tetragonal Co₂TiSc (P4/mmm, No. 123) by PET-OMat-S (machine-learned potential) -> volume 14.2 Å³/atom
(101̄0)-oriented hexagonal CoRuTa surface (P6₃/mmc, No. 194), 14.6 Å film by DFT-PBEsol -> work function 4.12 eV